Computed values

orthorhombic BaCu2O4 [Fmmm, No. 69] (temperature: 300) was studied in Boltzmann equation in the hybrid HSE06, where its average lattice thermal conductivity at 300 K from the Boltzmann transport equation (HSE06) equals 14.32 W/m·K, its lattice thermal conductivity along the least conductive direction at 300 K (BTE, HSE06) equals 3.60 W/m·K, its max-to-min anisotropy ratio of the phonon thermal conductivity at 300 K from HSE06 BTE calculations equals 9.65, its average phonon broadening relative to mode frequency at 300 K from the BTE with the HSE06 hybrid functional equals 1.56 % and its off-diagonal fraction κOD/κL at 300 K from phonon Boltzmann transport at the HSE06 level equals 2.57 %.
Within Boltzmann equation in the hybrid HSE06, KYHf2N4 [R-3m] (temperature: 300) is found to have an average lattice thermal conductivity at 300 K from the Boltzmann transport equation (HSE06) of 14.30 W/m·K, a κL along the lowest-κL direction (HSE06, 300 K) of 4.26 W/m·K, a maximum-to-minimum directional phonon thermal conductivity ratio at 300 K from HSE06 of 4.5, an average frequency-normalised phonon broadening at 300 K at the HSE06 level of 1.2 % and an off-diagonal fraction κOD/κL at 300 K from phonon Boltzmann transport at the HSE06 level of 1.35 %.
Within Boltzmann equation in the hybrid HSE06, beta-aluminium titanate (temperature: 300) is found to have an average lattice thermal conductivity at 300 K from the Boltzmann transport equation (HSE06) of 11.71 W/m·K, a κL along the lowest-κL direction (HSE06, 300 K) of 10.2 W/m·K, an average phonon broadening relative to mode frequency at 300 K from the BTE with the HSE06 hybrid functional of 2.86 % and an off-diagonal fraction κOD/κL at 300 K from phonon Boltzmann transport at the HSE06 level of 7.58 %. Experiment gives it a thermal conductivity of 2 W/(m K) (tialite, ceramic, sintered at 1500 C, density only 2.9-3.0 g/cm3).
Within Boltzmann equation in the hybrid HSE06, ZnBeSe2 [P-4m2] (temperature: 300) is found to have an average lattice thermal conductivity at 300 K from the Boltzmann transport equation (HSE06) of 22.87 W/m·K, a lattice thermal conductivity along the least conductive direction at 300 K (BTE, HSE06) of 18.65 W/m·K, a max-to-min anisotropy ratio of the phonon thermal conductivity at 300 K from HSE06 BTE calculations of 1.34, an average phonon broadening relative to mode frequency at 300 K from the BTE with the HSE06 hybrid functional of 0.55 % and an off-diagonal fraction κOD/κL at 300 K from phonon Boltzmann transport at the HSE06 level of 0.21 %.
Within Boltzmann equation in the hybrid HSE06, alpha-nickel monosulfide (temperature: 300) (remark: without scattering by spins) is found to have an average lattice thermal conductivity at 300 K from the Boltzmann transport equation (HSE06) of 7.35 W/m·K, a lattice thermal conductivity along the least conductive direction at 300 K (BTE, HSE06) of 7.20 W/m·K and a max-to-min anisotropy ratio of the phonon thermal conductivity at 300 K from HSE06 BTE calculations of 1.06.
monoclinic Mg3VO4 [P2/c, No. 13] (temperature: 300, grain: 20) was studied in Boltzmann equation in the hybrid HSE06 (remark: without scattering by spins), where its average lattice thermal conductivity at 300 K from the Boltzmann transport equation (HSE06) equals 22.87 W/m·K, its lattice thermal conductivity along the least conductive direction at 300 K (BTE, HSE06) equals 19.69 W/m·K, its max-to-min anisotropy ratio of the phonon thermal conductivity at 300 K from HSE06 BTE calculations equals 1.30 and its average lattice thermal conductivity at 300 K for a grain size of 20 nm (HSE06) equals 8.3 W/m·K.
Within Boltzmann equation in the hybrid HSE06, tetragonal zinc metaborate [I-4, No. 82] (temperature: 300, grain: 20) is found to have an average lattice thermal conductivity at 300 K from the Boltzmann transport equation (HSE06) of 29.29 W/m·K, a lattice thermal conductivity along the least conductive direction at 300 K (BTE, HSE06) of 29.09 W/m·K, a max-to-min anisotropy ratio of the phonon thermal conductivity at 300 K from HSE06 BTE calculations of 1.02, an average phonon broadening relative to mode frequency at 300 K from the BTE with the HSE06 hybrid functional of 0.96 %, an off-diagonal fraction κOD/κL at 300 K from phonon Boltzmann transport at the HSE06 level of 0.75 % and an average lattice thermal conductivity at 300 K for a grain size of 20 nm (HSE06) of 7.4 W/m·K.
Within Boltzmann equation in the hybrid HSE06, PtVO4 [C2/m] (temperature: 300) (remark: without scattering by spins) is found to have an average lattice thermal conductivity at 300 K from the Boltzmann transport equation (HSE06) of 34.01 W/m·K, a κL along the lowest-κL direction (HSE06, 300 K) of 13.54 W/m·K and a maximum-to-minimum directional phonon thermal conductivity ratio at 300 K from HSE06 of 4.7.